{"compound": "MoS2 monolayer after replacement of 5.7 S/nm² with 2 O per S", "system": "1.40 nm² cell", "method": "r2SCAN+rVV10", "remark": "a rebuilt layer, which a real surface needn't reach", "VBM position of the slab on the absolute vacuum scale [eV]": -7.18, "slab E_C relative to the vacuum level [eV]": -6.41}
{"compound": "HNMe2 adsorbed on bare In0.5Ga0.5As(110)", "system": "coverage 0.69 per nm², intact", "method": "r2SCAN+rVV10", "remark": "the alloy is an ordered stand-in", "energy cost of deforming the surface to its adsorbed geometry [eV]": 0.25, "ΔE_def of the adsorbate [eV]": 0.04, "adsorbate-surface interaction energy relative to the deformed fragments [eV]": -1.75, "dispersion component of the adsorption energy from the nonlocal correlation functional [eV]": -0.27}
{"compound": "C", "space_group": "Fd-3m", "system": "B replacing C at the 90° Lomer dislocation, Burgers vector 1/2⟨110⟩, line along ⟨110⟩, glide plane (001), core structure: 5/7 ring, one defect per 10.1 Å of line", "method": "r2SCAN meta-GGA", "remark": "this method missed its lab check in Si; the crystal between the cell's cores is strongly sheared", "segregation energy to the dislocation for charge state -1, sign chosen so that positive means attraction [eV]": 1.56}
{"compound": "bare molybdenum(110)", "system": "bis(acetylacetonato)dioxomolybdenum adsorbed on a full inhibitor layer of acetylacetone (enol) (bound by Hacac → C5H7O2* + ½ H2; 3.3 per nm²), 1.54 nm² cell", "method": "transition-state theory on rev-vdW-DF2//r2SCAN+rVV10", "remark": "not checked against measurements; with estimated vibrations", "molecular desorption activation energy from the local Arrhenius slope at 250 °C [eV]": 0.65, "decadic logarithm of the molecular desorption rate constant in s⁻¹ at 150 °C": 10.7, "decadic logarithm of the molecular desorption rate constant in s⁻¹ at 250 °C": 12.3}
{"compound": "perovskite SrTiO3 with 4 Ca for Sr in 8 formula units", "system": "one quasi-random cell, (001) film at +2% biaxial strain, space group Pm, pseudocubic axes a ≤ b", "method": "DFT-LDA", "remark": "not checked against measurements; the perovskite cell's tilts and polarity may come from its cation order; for one orientation of the dopants", "mean interoctahedral B–X–B bond angle [°]": 159.5}
{"compound": "polar orthorhombic (Pca21) HfO2 with Gd on 6.25% of the cation sites and Ta on 6.25% of the cation sites", "system": "stress-free, one quasi-random Hf28Gd2Ta2O64 cell", "method": "DFT (PBEsol)", "remark": "not checked against measurements", "B_H [GPa]": 214, "G_VRH [GPa]": 109}
{"compound": "isolated neutral H–Ga diatomic system", "system": "lowest electronic state found, head-on collision, by centre-of-mass energy", "method": "scalar-relativistic Hartree-Fock", "remark": "not checked against measurements", "apsis of the collision at 1000 eV [angstrom]": 0.1628, "apsis of the collision at 3000 eV [angstrom]": 0.0828}
{"compound": "Si(100)-(2×1):H with one H per dimer Si", "system": "ordered monolayer of the alkene C10H20 (Si-H* + R-CH=CH2 → Si-CH2CH2R*, R = octyl), 3.38 molecules per nm², 2 per cell", "method": "rev-vdW-DF2", "remark": "not checked against measurements", "reaction energy per molecule relative to the uncoated surface and gas-phase molecules (negative = favorable) [eV]": -2.04, "reaction energy per unit area relative to the uncoated surface and gas-phase molecules (negative = favorable) [eV/nm²]": -6.9}